DFT results

| compound | case | method | remark | result |
|---|---|---|---|---|
| bare (100) face of Ge with tilted dimers in p(2×2) periodicity | one impact of a neutral 25 eV Ar atom, impinging normally, impact parameters 0.78 Å (Ge, 3.0 Å below the top) and 1.28 Å (Ge, 4.4 Å below the top), slab 0 K | r²SCAN molecular dynamics | one trajectory, not a mean | final kinetic energy Ek of the atoms left behind after a 552 fs simulation 3.15 eV; rise in the system's potential energy when the run ends at 552 fs 8.83 eV; time-integrated power lost through damping to the surrounding solid at the end of the 552 fs trajectory 6.66 eV |
| α-quartz SiO2(0001) with 9.7 geminal silanols per nm² plus 2.8 HCl per nm² | one impact of a neutral 25 eV Ar atom, incident along the normal, on a line that passes 1.88 Å from Cl 2.1 Å above the top and 0.48 Å from H 0.6 Å above the top, slab at 0 K | r²SCAN molecular dynamics | the total energy wasn't well conserved; one trajectory, not a mean | final kinetic energy Ek of the atoms left behind after a 463 fs simulation 4.51 eV; rise in the system's potential energy when the run ends at 463 fs 5.04 eV; time-integrated power lost through damping to the surrounding solid at the end of the 463 fs trajectory 13.46 eV |